Calculated properties

| formula | method | result |
|---|---|---|
| F–Si(μ-O)Si–H surface dimer (strain ε = −1%) | PBE | energy cost of strain and steric crowding 0.05 eV per dimer; ionization energy 5.56 eV |
| surface with H-Si-S-Si(O)-OH dimer units | PBE | energy cost of strain and steric crowding 0.75 eV per dimer |